With DFT-LDA, we obtain for rock-salt ZnO (Fm-3m) a total energy per atom referenced to the wurtzite (B4) structure of 113.0 meV atom⁻¹.

Calculations on cadmium(II) telluride (P63/mmc) with DFT-LDA (remark: doubtful: it includes the strain energy of another functional's geometry) yield a total energy per atom referenced to the wurtzite (B4) structure of 132.6 meV atom⁻¹.